In2Ga2P3As in R3m
functional: vdW-DF-C09
E_f: -0.24 eV/atom